Calculated properties

SnSe, sheet
functional: DFT-LDA
remark: without LO-TO splitting
highest optical phonon frequency at Γ: 200 cm^-1

Zn8Se7Te [R3m]
functional: PET-OMat-S (machine-learned potential)
remark: without LO-TO splitting
highest optical phonon frequency at Γ: 227 cm^-1

RuPb2TaO6 [Fm-3m]
functional: SevenNet-l3i5 (machine-learned potential)
remark: without LO-TO splitting
highest optical phonon frequency at Γ: 824 cm^-1

WCo2Al [P4/mmm]
functional: r2SCAN meta-GGA
remark: without LO-TO splitting
highest optical phonon frequency at Γ: 368 cm^-1

KBBF (KBe2BO3F2) [R32]
functional: DFT (PBE)
remark: without LO-TO splitting
highest optical phonon frequency at Γ: 1273 cm^-1

fluorite-type SrCl2 [Fm-3m]
functional: DFT (PBE)
remark: without LO-TO splitting
highest optical phonon frequency at Γ: 171 cm^-1

Ge7C [P-43m]
functional: r2SCAN meta-GGA
remark: without LO-TO splitting
highest optical phonon frequency at Γ: 507 cm^-1

rock salt PbSe [Fm-3m], -1% biaxial strain in the (111) plane
functional: DFT (PBEsol)
remark: without LO-TO splitting
highest optical phonon frequency at Γ: 60 cm^-1
measured: unstrained PbSe (NaCl type, Fm-3m): zone-centre TO phonon 44 cm⁻¹ (77 K)

YAlO3 [R32]
functional: MACE-MPA-0 (machine-learned potential)
remark: without LO-TO splitting
highest optical phonon frequency at Γ: 676 cm^-1

In8TeSSe6 [R3m]
functional: PBE+D3(BJ)
remark: without LO-TO splitting
highest optical phonon frequency at Γ: 261 cm^-1

GeSSe, two-dimensional crystal, +1.5% biaxial strain in its plane
functional: DFT-LDA
remark: without LO-TO splitting
highest optical phonon frequency at Γ: 369 cm^-1

HfZrSe4 [P-4m2]
functional: DFT (PBEsol)
remark: without LO-TO splitting
highest optical phonon frequency at Γ: 231 cm^-1